Ba3Ga2Ge2 [#71], (001) plane strained biaxially by +1.2%; MACE-MPA-0 (machine-learned potential); mean atomic volume 32 Å3/atom
SrSbAsO6 [#162]; DFT-LDA; calculated band gap 2.9 eV
Pb4HgTe5 [I4/mmm]; HSE06 hybrid DFT; calculated band gap 0.0 eV
RuW3Ni2Ag2Al8 [#69]; GGA-PBEsol; mean atomic volume 14 Å3/atom
Nb3C2 [#127]; PET-MAD-S 1.6 (machine-learned potential) (remark: without LO-TO splitting); top zone-centre optical mode 530 1/cm
ZnBi2O6 [#58], with the lattice vectors of NiBi2O6; HSE06 hybrid DFT; calculated smallest valence-to-conduction band gap at the same k-point 1.076 eV; median ħω of optical transitions 3.168 eV; vs measured: unstrained ZnBi2O6 (P42/mnm): optical gap 1.53 eV (diffuse reflectance)
BeFeSi [#107]; WC; mean atomic volume 10 Å3/atom
C6H12Se2 [P-1], at 2 GPa; M08-HX; calculated band gap 5.0 eV